W2NiPt in I4/mmm by HSE06 hybrid DFT -> calculated band-gap energy 0.0 eV